DD-RSH-CAM run on stibnite Sb₂S₃, Al substitutional on Sb, 4c Wyckoff site, 5 S neighbors, mean distance 2.70 Å finished: shortest Al–S bond length, q = 0 = 2.24 Å, magnitude of the Al displacement from its lattice site for defect charge 0 = 0.65 Å, shortest Al–S bond length, q = -2 = 2.33 Å, magnitude of the Al displacement from its lattice site for defect charge -2 = 0.32 Å